Calculated properties

With transition-state theory on rev-vdW-DF2//r²SCAN+rVV10, we obtain for the etch step (*Ge)2(*GeH)GeH + HF(g) + HF(g) → (*Ge)2(*GeH)GeF + HF(g) + H2(g) (HF replacing H, with a second HF as the proton's relay) on Ge(100)-(2×1), with one H on each dimer atom (1.28 nm² cell) (remark: r2SCAN+rVV10 missed its lab check on barriers) a log10(k/s⁻¹) for barrier crossing from the adsorbed state at 25 °C of -1.5, a log10(k/s⁻¹) for barrier crossing from the adsorbed state at 250 °C of 4.5 and a log10(k/s⁻¹) for barrier crossing from the adsorbed state at 600 °C of 7.7.

With optB88-vdW//rev-vdW-DF2, we obtain for the reaction Si3H8* + Cl* → SiH3SiH2SiH2* + HCl* on Mo/Si-terminated tetragonal MoSi2(110) (remark: not checked against measurements; an adsorbate has partly split; a bond is so stretched that an adsorbate may be little more than its pieces) an energy change of the surface reaction, each species adsorbed on its own of 1.14 eV.

Calculations on the etch step (*Si)SiHF2 + H2O(g) → *SiH + SiHF2(OH)(g) (H2O breaking the last Si-Si back bond) on Si(111), with one H on each top Si atom (1.15 nm² cell) with HSE06-D3(BJ)//r²SCAN+rVV10 (remark: its k-points omit Γ, so the gap may be too wide) yield a computed initial thin-slab band gap including surface states of 1.85 eV, an energy of the highest occupied state of the initial slab, referenced to vacuum of -5.56 eV, a slab LUMO energy vs. vacuum before the reaction step of -3.71 eV, a computed thin-slab bandgap (transition state, surface states included) of 1.85 eV, a computed band gap Eg of the thin slab after reaction (surface states included, any gas-phase product removed) of 1.85 eV and a highest occupied energy level of the slab relative to vacuum after the reaction step and removal of any gaseous product of -5.29 eV.

With r²SCAN+rVV10, we obtain for SiH(NMe2)3 adsorbed on bare Ti(0001) (coverage 0.84 per nm², reacted: split into SiC6H17N3 (on Ti) and 2 × H (on Ti), 1 Si-H and 1 C-H bonds opened) (remark: this method missed its lab check; the slab's magnetism is unchecked; the slab's magnetism is probably much exaggerated; other products may be lower) a reactive adsorption energy E_ads vs. gas-phase adsorbate (more negative = stronger binding) of -4.00 eV.

With HSE06 on r²SCAN geometries, we obtain for a Zn atom (bonded to 3 O at 1.86 to 1.96 Å) in a-InGaZnO₄ at a low density of 4.75 g/cm³ (pristine, quenched model 4) (remark: such values missed their lab check; a learned potential made the glass) a QCC C_Q for Zn-67 of 50.4 MHz.

With transition-state theory on ωB97M-V//r²SCAN+rVV10, we obtain for the reaction Si3H8 → SiH2(SiH3)* + SiH3* (opening one of the surface's Si-O bonds) on dried amorphous SiO2, with strained, exposed Si and 1.4 free OH per nm² (1.45 nm² cell, gas at 10 Pa) (remark: r2SCAN+rVV10 missed its lab check on sticking probabilities; one patch of a glass that a learned potential made; the slab has a lower form; with estimated vibrations) a base-10 logarithm of the unimolecular rate constant from the adsorbed state in s⁻¹ at 250 °C of -0.4.

With ωB97M-V without VV10//ωB97X-D3(BJ), we obtain for gaseous AlCl(NH3) (name: amminechloroaluminium) a dipole moment of 5.07 D.

With rev-vdW-DF2, we obtain for NiCp(NO) adsorbed on Al/Ni-terminated NiAl(110) (remark: this method missed its lab check on binding energies) a harmonic Gibbs free energy of adsorption at 10 Pa and 200 °C of -0.77 eV, a harmonic Gibbs free energy of adsorption at 10 Pa and 300 °C of -0.49 eV and a harmonic Gibbs free energy of adsorption at 10 Pa and 400 °C of -0.22 eV.

Calculations on the gas-phase reaction Mo(MeCp)(CO)2(NO) + Si(OH)(NH2)3 → Mo(OSi(NH2)3)(CO)2(NO) + MeCpH (second reactant: a molecular model of a silanol on nitride; surface modeled: silicon nitride; MeCpH: 1-methylcyclopentadiene) with transition-state theory with Eckart tunneling on ωB97M-V//ωB97X-D3(BJ) (remark: not checked against measurements; another of the model's groups binds in the highest saddle, which may lie too low; part of the path wasn't followed, so the barrier may be higher) yield a log10 rate constant (cm3 molecule-1 s-1, 100 °C, high-P limit) of -27.2, a log10 rate constant (cm3 molecule-1 s-1, 200 °C, high-P limit) of -25.1, a log10 rate constant (cm3 molecule-1 s-1, 300 °C, high-P limit) of -23.7 and a log10 rate constant (cm3 molecule-1 s-1, 400 °C, high-P limit) of -22.7.

With r²SCAN-D4//ωB97X-D3(BJ), we obtain for gaseous HfCl2 (name: hafnium dichloride) (remark: not checked against measurements) an IP_vert of 8.15 eV, a first adiabatic ionization energy of 7.34 eV, an EA (vertical) of 1.19 eV, an adiabatic electron affinity EA_ad of 1.24 eV and a vertical detachment energy (VDE) of the anion of 1.35 eV.

Calculations on ZrO₂:La (12.5 cat%) in the monoclinic P21/c phase with compensating V_O on 3.12% of sites (film constrained in plane to the (001) net of the polar phase, biaxially strained by 0%, own lowest-energy orientation, alloy modeled by one Zr₂₈La₄O₆₂ SQS) with r²SCAN+rVV10 yield a mass density of 5.897 g/cm^3 and an effective polar-mode frequency of 325 cm⁻¹.

With PBE0-D3(BJ)//ωB97X-D3(BJ), we obtain for gaseous FeOBr (name: bromooxoiron) (remark: the quartet is spin-contaminated, so the true gap may differ much) an electronic energy of the quartet relative to the sextet of 0.35 eV.

With rev-vdW-DF2, we obtain for the reaction MoF2* → MoF* + F* on Mo/N-terminated β-Mo2N(001) (remark: this method missed its lab check) a transition-state energy relative to the adsorbed reactant of 0.69 eV.

Calculations on the reaction O-[C5H13O2Si]* + Hf(NMe2)4 → O-Hf(NMe2)3* + [C5H13O2Si]NMe2* (Hf(NMe2)4 = tetrakis(dimethylamido)hafnium) at a full inhibitor layer of trimethoxy(propyl)silane (bound by Si(nPr)(OMe)3 + H* → SiC5H13O2* + CH4O; 2.5 per nm²) on amorphous HfO₂ surface with an OH density of 6.7 nm⁻² (supercell area of 1.19 nm²) with rev-vdW-DF2//r²SCAN+rVV10 (remark: not checked against measurements; from a constrained structure, not a true saddle; one patch of a glass that a learned potential made) yield a transition-state energy relative to the separated reactants of 2.90 eV and an activation energy from the adsorbed state of 3.48 eV.

Calculations on a pair of neutral Ga atoms in vacuum (lowest state found, referenced to the free atoms) with scalar-relativistic PBE0 (remark: not checked against measurements) yield a two-body interaction energy at 2 Å separation of -0.328 eV and a two-body interaction energy at 2.2 Å separation of -1.115 eV.

With r²SCAN molecular dynamics, we obtain for the C primary knock-on atom (PKA) in CSi in P6₃mc (4H polytype, on one of the polytype's inequivalent sites, bonded to 4 Si, 192-atom cell at 0 K, kicked about 3° off [11-20], 36° from pointing at a bonded neighbour, on a line that passes 0.2 Å from the C atom 3.1 Å ahead, one trajectory after a recoil of 20.6 eV) a number of surviving C vacancies of 1, a number of surviving Si vacancies of 0.00, a number of surviving interstitials, off-site atoms and antisites of 2, a number of atoms that replaced another atom of the same element of 0.00 and a final PKA displacement of 2.5 Å.

With harmonic transition-state theory on optB88-vdW//rev-vdW-DF2, we obtain for loss of one H atom from adsorbed AlH₂ to the surface, forming AlH* and H*, on Al-terminated Al₃Ti(110) (remark: the same calculation in rev-vdW-DF2 missed its lab check on barriers) a 200 °C forward rate constant, log10(k/s⁻¹) of 10.0, a 300 °C forward rate constant, log10(k/s⁻¹) of 10.6, a 400 °C forward rate constant, log10(k/s⁻¹) of 11.1 and a log10 of the reverse rate constant in s⁻¹ at 300 °C, per site at unit coverages of 11.0.

With scalar-relativistic r²SCAN, we obtain for the lithium–aluminum neutral-atom pair in isolation (screened-to-unscreened ratio of the internuclear potential, for the lowest state found) (remark: not checked against measurements) a screening function at r = 0.05 Å of 0.721, a screening function at r = 0.07 Å of 0.648, a screening function at r = 0.1 Å of 0.556, a screening function at r = 0.125 Å of 0.491, a screening function at r = 0.15 Å of 0.434 and a screening function at r = 0.2 Å of 0.346.

Calculations on the formation of PtH₂(CH₃)₂(CO) from Pt(CH₃)₂(CO) and H₂ by gas-phase oxidative addition with ωB97M-V//ωB97X-D3(BJ) (remark: this method missed its lab check on activation energies; strong spin-orbit coupling is left out) yield a H(TS) − H(separated reactants) at 298 K for triplet step 1 of 2 of 180.2 kJ mol⁻¹.

With PBEsol, we obtain for wurtzite-type Ga₀.₇₅Sc₀.₂₅N containing O at 6.25% of anion sites and charge-balancing cation vacancies at 2.08% of cation sites (σ = 0, single SQS configuration, Ga₃₅Sc₁₂N₄₅O₃) (remark: not checked against measurements) an a-axis lattice constant of 3.269 Å and a c-axis lattice constant of 5.195 Å.

Calculations on gaseous BCl3(thf) (name: trichloro(tetrahydrofuran)boron) with binary-encounter-Bethe (BEB) theory on Hartree-Fock orbitals with an ωB97M-V threshold (remark: not checked against measurements) yield a total cross section for ionization by electron impact at 12 eV of 0.366 Å², a total cross section for ionization by electron impact at 15 eV of 2.35 Å², a total cross section for ionization by electron impact at 20 eV of 6.96 Å², a total cross section for ionization by electron impact at 30 eV of 13.9 Å², a total cross section for ionization by electron impact at 50 eV of 20.1 Å² and a total cross section for ionization by electron impact at 70 eV of 21.5 Å².

Calculations on the cadmium impurity atom on the (111) facet of Pd in Fm3̄m (Cd adatom at an hcp hollow site on the terrace, unreconstructed vicinal (557) surface, A-type steps, terrace width 13.4 Å, one Cd per 8.2 Å of step length) with PBEsol yield a z − z(unrelaxed terrace) of 2.15 Å and a closest Cd-Pd contact of 2.68 Å.

With PBEsol on r²SCAN geometries, we obtain for the point defect Cuᵢ in NV in P6̄m2 (remark: not checked against measurements) a dissolution energy of Cu, referenced to bulk Cu of 8.69 eV.

Calculations on the gas-phase dissociation ZnMe(NCO)⁺ → Zn(NCO) + CH3⁺ with ωB97M-V//ωB97X-D3(BJ) (remark: not checked against measurements) yield a 0 K dissociation energy of 2.88 eV.

With r²SCAN-D4//ωB97X-D3(BJ), we obtain for the gas-phase dissociative electron attachment e⁻ + InCl2(OSiMe3) → InCl(OSiMe3) + Cl⁻ (remark: not checked against measurements) a reaction threshold energy from thermochemistry at 0 K of 0.12 eV.

With PBEsol + dilute-defect thermodynamics, we obtain for the point defect V_Si in SiY in Cmcm (remark: not checked against measurements; it's magnetic in only some functionals) an effective defect formation energy in the stoichiometric compound at low temperature of 2.28 eV.

With PBEsol on r²SCAN+rVV10 geometries, we obtain for an MFM capacitor at V = 0 (film: Pca21 Hf₀.₅Zr₀.₅O₂ (111), both electrodes: Ru (0001)) (6 cation planes thick, ordered alloy, at +1% biaxial strain, hcp Ru strained to fit the film, abrupt single-domain model, polarization counted from cubic fluorite) (remark: the same calculation in r2SCAN+rVV10 missed its lab check; includes any change in the interface's bonding) a change in electron Schottky barrier height on polarization reversal (P away from minus toward the electrode) of -0.18 eV.

Calculations on Mg on Zr's site in monoclinic ZrO2 in P21/c with DD-RSH-CAM (remark: this charge state isn't settled) yield a nearest-neighbour Mg–O distance, charge state +2 of 1.99 Å, an off-center displacement of Mg (charge state +2) of 0.39 Å, a nearest-neighbour Mg–O distance, charge state +1 of 2.00 Å, an off-center displacement of Mg (charge state +1) of 0.48 Å, a nearest-neighbour Mg–O distance, charge state 0 of 2.06 Å and an off-center displacement of Mg (charge state 0) of 0.26 Å.

With ωB97X-D3(BJ), we obtain for the GeCl₄ + N₂H₄ → GeCl₃NHNH₂ + HCl TS (protolysis, gas phase) (on the singlet surface) an imaginary frequency magnitude of 163 cm⁻¹ and an overall charge on the first reactant's atoms by Hirshfeld (stockholder) partitioning of -0.28 e.

Calculations on the band of the O-H stretch of hydrogen-bonded OH2 bonded to Ga (the 2nd highest in wavenumber of 5 such; one mode per cell) on GaN(0001) with 0.75 ML OH and 0.25 ML H₂O on the top-layer Ga atoms (simulation cell of 1.0 nm²) with r²SCAN+rVV10 (remark: the slab has an unscreened polarization field) yield a wave number (harmonic) of 2986 cm⁻¹ and a ν̃_harm with H replaced by ²H of 2183 cm⁻¹.

Calculations on the reaction MoCp2H2 → C10H11Mo* + H* (by C-H scission; MoCp2H2 = bis(cyclopentadienyl)dihydridomolybdenum) at a full inhibitor layer of butanethiol (bound by BuSH → C4H9S* + ½ H2; 5.9 per nm²), less one molecule per cell, on clean (110) facet of Mo (supercell area of 1.54 nm²) with rev-vdW-DF2//r²SCAN+rVV10 (remark: not checked against measurements; the inhibitors move aside, over an unknown barrier) yield a ΔE, separated reactants → adsorbed products of 0.60 eV.

With PBE0-D3(BJ)//ωB97X-D3(BJ), we obtain for the SbHCl + H⁻ channel of DEA to gaseous SbH₂Cl (remark: not checked against measurements) a reaction threshold energy from thermochemistry at 0 K of 2.02 eV.